Compound; Space group; Case; Functional; Remark; Isotropic ²⁹Si hyperfine parameter A_iso [MHz]; Axial component b of the ²⁹Si hyperfine tensor (A∥ = a + 2b) [MHz]
beta-Si3N4; P63/m; B on Si's site next to B on Si's site, charge -1, spin 1/2, about Cs symmetry, nucleus: Si with 4 N at 1.73 to 1.76 Å, 3.28 Å from the atom with the most spin, mean of 4 alike; r2SCAN on HSE06 geometries; the isotropic part lacks core polarization; 3.19; -0.56
silicon (Si); -; Al-Ni pair (Al_Si–Niᵢ), charge 0, spin 1/2, about Cs symmetry, nucleus: Si with 4 Si at 2.36 Å, 5.88 Å from the atom with the most spin, mean of 2 alike; HSE06 hybrid DFT; the isotropic part lacks core polarization; -11.1; -2.04